First-principles data

[DFT-r2SCAN] CsCuSe4 (P212121): calculated band gap Eg = 1.34 eV
[DFT-PBE] BeLi4O3 (P-1): E_form = -2.03 eV per atom